First-principles data

cubic HfC (hafnium carbide) in Fm-3m, bound Cl–vacancy pair, with the vacancy on the Hf site,, V_Hf-trapped Cl, 5 Hf/5 C coordination, host C relaxed away from lattice sites, V_Hf formation counted, Cl delivered by HCl with H$_{2}$ evolved, pure Hf reference by PBEsol on rescaled r2SCAN geometries (remark: not checked against measurements) → heat of solution without zero-point correction 7.88 eV, zero-point-corrected dissolution energy (zero-point term from r²SCAN) 7.89 eV
cubic TiN (titanium nitride) in Fm-3m, bound C–vacancy pair, with the vacancy on the Ti site,, C (1 N neighbours), off-lattice host N, energy incl. vacancy formation, C delivered from CH$_{4}$ with H$_{2}$ released, μ_Ti = pure Ti by DFT (r2SCAN) (remark: not checked against measurements) → heat of solution without zero-point correction 8.82 eV, zero-point-corrected energy of solution ΔE$_{sol}$ 8.31 eV
orthorhombic NiSi (nickel monosilicide) in Pnma, antimony interstitial by RPBE on r2SCAN geometries (remark: not checked against measurements; it pushes an atom of Si off its site) → solution energy of Sb relative to bulk Sb 4.44 eV
NbN in P-6m2, Zn on Nb's site by DFT (r2SCAN) (remark: not checked against measurements) → dissolution energy of Zn with elemental bulk Zn and Nb as reference states 4.18 eV
extra nickel atom in a low-density model of amorphous SiO$_{2}$, charge state q = 0, lowest-energy site per supercell, averaged over supercells by PBEsol on r2SCAN geometries (remark: not checked against measurements; the glass is a bond-switching model) → E$_{sol}$ (ref. bulk Ni) 3.15 eV, incorporation energy relative to an isolated Ni atom -2.31 eV
amorphous phase of ZrSiO$_{4}$, one Ar atom, energetically preferred site in one glass model, centered 2.42 Å from the nearest atom of the unperturbed network, closest approach Ar–O at 2.74 Å by r2SCAN+rVV10 (remark: not checked against measurements; a learned potential made the glass) → solution energy (relative to the free gas, negative if bound) 0.25 eV, zero-point energy correction to the solution energy 0.03 eV
hexagonal Ti$_{5}$Si$_{3}$ (pentatitanium trisilicide) in P6$_{3}$/mcm, bound S–vacancy pair, with the vacancy on the Ti site,, most stable inequivalent Ti site, S coordinated by 5 Ti, vacancy formation included, μ_S from S$_{2}$ gas, μ_Ti from elemental Ti by DFT (r2SCAN) (remark: not checked against measurements; a site further from the vacancy may bind it more) → heat of solution without zero-point correction -0.35 eV, zero-point-corrected energy of solution ΔE$_{sol}$ -0.31 eV
cubic Ni$_{3}$Si (trinickel silicide) in Pm-3m, indium interstitial by DFT (r2SCAN) (remark: not checked against measurements; a lower, disordered structure isn't counted; it pushes an atom of Ni off its site) → solution energy of In relative to bulk In 5.20 eV
orthorhombic Mo$_{2}$C (dimolybdenum carbide) in Pbcn, gold on the carbon site by optB86b-vdW on r2SCAN geometries (remark: not checked against measurements) → solution energy of Au relative to bulk Au and diamond 6.71 eV
orthorhombic TiSi$_{2}$ (titanium disilicide) in Cmcm, bound Cl–vacancy pair, with the vacancy on the Si site,, lowest-energy Si site, Cl coordinated by 4 Ti and 8 Si, vacancy formation energy included, Cl from HCl releasing H$_{2}$, Si referenced to the pure element by PBEsol on rescaled r2SCAN geometries (remark: not checked against measurements) → heat of solution without zero-point correction 3.20 eV, zero-point-corrected dissolution energy (zero-point term from r²SCAN) 3.18 eV
orthorhombic RhSi (rhodium silicide) in Pnma, bound He–vacancy pair, with the vacancy on the Rh site,, He neighbors: 6 Si + 4 Rh, incl. vacancy formation energy, μ(He) from He(g), μ(Rh) from elemental Rh by RPBE on rescaled r2SCAN geometries (remark: not checked against measurements) → heat of solution without zero-point correction 4.34 eV, zero-point-corrected dissolution energy (zero-point term from r²SCAN) 4.44 eV
hexagonal TaB$_{2}$ (tantalum diboride) in P6/mmm, fluorine interstitial, lowest-energy site, F coordinated by 1 B, F from HF with H$_{2}$ released by PBEsol on rescaled r2SCAN geometries (remark: not checked against measurements; the real crystal is probably full of vacancies, unlike this ideal one) → heat of solution without zero-point correction 6.32 eV, zero-point-corrected dissolution energy (zero-point term from r²SCAN) 6.29 eV
tetragonal WSi$_{2}$ (tungsten disilicide) in I4/mmm, iridium on the silicon site, Δμ$_{i}$ ≤ 0 and vacancy E$_{f}$ ≥ 0 as the only bounds on the rich limits, no limits from other compounds by DFT (r2SCAN) (remark: not checked against measurements; may not be converged with the cell's size) → defect formation energy of dissolved Ir, W-rich chemical potentials, bulk Ir reference 2.28 eV, defect formation energy of dissolved Ir, Si-rich chemical potentials, bulk Ir reference 2.75 eV
cubic TiC (titanium carbide) in Fm-3m, cadmium interstitial by RPBE on r2SCAN geometries (remark: not checked against measurements; it pushes an atom of C off its site) → solution energy of Cd relative to bulk Cd 8.11 eV
Ni2Al3 in P-3m1, Cd on Al's site, the lowest of the inequivalent sites, rich limits set by the pure elements or spontaneous vacancies, ignoring other compounds by optB86b-vdW on r2SCAN geometries (remark: not checked against measurements) → defect formation energy of dissolved Cd, Ni-rich chemical potentials, bulk Cd reference 0.39 eV, defect formation energy of dissolved Cd, Al-rich chemical potentials, bulk Cd reference 1.42 eV
cubic CoSi (cobalt monosilicide) in P2$_{1}$3, bound I–vacancy pair, with the vacancy on the Co site,, I coordination: 6 Co + 7 Si, one Si shifted from Si site to Co site, includes vacancy creation, I source: HI (H$_{2}$ evolved), reference for removed Co: pure element by r2SCAN+rVV10 on rescaled r2SCAN geometries (remark: not checked against measurements) → heat of solution without zero-point correction 9.84 eV, zero-point-corrected dissolution energy (zero-point term from r²SCAN) 9.87 eV
NiSi2 in Fm-3m, Ca on Si's site by optB86b-vdW on r2SCAN geometries (remark: not checked against measurements) → dissolution energy of Ca with elemental bulk Ca and Si as reference states 0.91 eV
an extra Zn atom in amorphous Ti47N33O20, relaxed from the largest voids, mean over sites by RPBE on r2SCAN geometries (remark: not checked against measurements; a learned potential made the glass; the glass settled further at some sites) → E$_{sol}$ (ref. bulk Zn) 1.57 eV
Ti2N in P42/mnm, Cl trapped at a vacancy of Ti, Cl next to 5 Ti and 4 N, including the vacancy's formation, Cl taken from Cl2 gas, removed Ti referred to the pure element by DFT (r2SCAN) (remark: not checked against measurements) → heat of solution without zero-point correction 2.87 eV, zero-point-corrected energy of solution ΔE$_{sol}$ 2.90 eV
cubic ZrC (zirconium carbide) in Fm-3m, manganese on the zirconium site by RPBE on r2SCAN geometries (remark: not checked against measurements) → dissolution energy of Mn with elemental bulk Mn and Zr as reference states 3.59 eV
hexagonal Os (osmium) in P6$_{3}$/mmc, scandium substitutional by optB86b-vdW on r2SCAN geometries (remark: not checked against measurements) → solution energy of Sc relative to bulk Sc -0.19 eV
amorphous SiBCN with 8% H and one added Rh atom, charge state q = 0, lowest-energy site per supercell, averaged over supercells by HSE06 on r2SCAN geometries (remark: not checked against measurements; the glass is a bond-switching model; the guest binds to a flaw of the glass in some cells; the glass settled further in some cells; charge or spin leaves the guest in some cells) → incorporation energy relative to an isolated Rh atom -4.28 eV
amorphous phase of TiSi$_{2}$O$_{6}$, one HCl molecule, energetically preferred site in one glass model, centered 2.96 Å from the nearest atom of the unperturbed network, closest approach H–O at 2.02 Å by r2SCAN on r2SCAN+rVV10 geometries (remark: not checked against measurements; a learned potential made the glass; for the intact gas, which may also react with the glass) → solution energy (relative to the free gas, negative if bound) -0.20 eV
W in Pm-3n, C trapped at a vacancy, the lowest of the inequivalent W sites, C next to 6 W, including the vacancy's formation, C taken from diamond by DFT (r2SCAN) (remark: not checked against measurements) → heat of solution without zero-point correction 3.89 eV
hexagonal Ti$_{2}$AlC in P6$_{3}$/mmc, bound N–vacancy pair, with the vacancy on the C site,, N neighboring 6 Ti, incl. C vacancy formation, μ_N from NH$_{3}$ with H$_{2}$ as product, μ_C from pure C by RPBE on rescaled r2SCAN geometries (remark: not checked against measurements) → heat of solution without zero-point correction -0.71 eV, zero-point-corrected dissolution energy (zero-point term from r²SCAN) -1.11 eV
extra Ir atom in organosilicate glass (SiCOH) with one methyl group to each Si, total charge +2, E$_{F}$ halfway between the band edges, sample mean over cells with the metal at each cell's lowest-energy site by HSE06 on r2SCAN geometries (remark: not checked against measurements; the glass is a bond-switching model) → incorporation energy relative to an isolated Ir atom 1.05 eV
cubic Al$_{3}$Sc (scandium trialuminide) in Pm-3m, calcium on the scandium site, Δμ$_{i}$ ≤ 0 and vacancy E$_{f}$ ≥ 0 as the only bounds on the rich limits, no limits from other compounds by PBEsol on r2SCAN geometries (remark: not checked against measurements) → defect formation energy of dissolved Ca, Al-rich chemical potentials, bulk Ca reference -0.62 eV, defect formation energy of dissolved Ca, Sc-rich chemical potentials, bulk Ca reference 1.27 eV
tetragonal MoSi$_{2}$ (molybdenum disilicide) in I4/mmm, hafnium on the molybdenum site, Δμ$_{i}$ ≤ 0 and vacancy E$_{f}$ ≥ 0 as the only bounds on the rich limits, no limits from other compounds by RPBE on r2SCAN geometries (remark: not checked against measurements; may not be converged with the cell's size) → defect formation energy of dissolved Hf, Mo-rich chemical potentials, bulk Hf reference 1.13 eV, defect formation energy of dissolved Hf, Si-rich chemical potentials, bulk Hf reference -0.25 eV
amorphous CaMgSi2O6, one He atom, at one cell's lowest site, centred 2.6 Å from the nearest atom of the undisturbed glass, closest contact He to O 2.63 Å by PBE0-D3(BJ) on r2SCAN+rVV10 geometries (remark: not checked against measurements; a learned potential made the glass) → solution energy (relative to the free gas, negative if bound) 0.10 eV
amorphous La$_{2}$O$_{3}$ with one added Sb atom, charge state q = 0, lowest-energy site per supercell, averaged over supercells by HSE06 on r2SCAN geometries (remark: not checked against measurements; a learned potential made the glass; the glass settled further in some cells; this method may prefer other sites) → incorporation energy relative to an isolated Sb atom -1.52 eV
hexagonal NbB$_{2}$ (niobium diboride) in P6/mmm, iron on the boron site by DFT (r2SCAN) (remark: not checked against measurements; the ideal crystal is unstable in this method) → dissolution energy of Fe with elemental bulk Fe and B as reference states 1.23 eV
amorphous HfO$_{2}$ with one added Ag atom, charge state q = 0, lowest-energy site per supercell, averaged over supercells by HSE06 on r2SCAN geometries (remark: not checked against measurements; a learned potential made the glass; an electronic state is unsure; the glass settled further in some cells) → incorporation energy relative to an isolated Ag atom 0.26 eV